Calculated properties

Formula  Symmetry  Functional  Computed energy gap [eV]
CaCrF5  C2/c  GW (G₀W₀@HSE06)  7.4
orthorhombic ordered MoAs₀.₅P₀.₅  Pmc2₁, No. 26  WC  0.0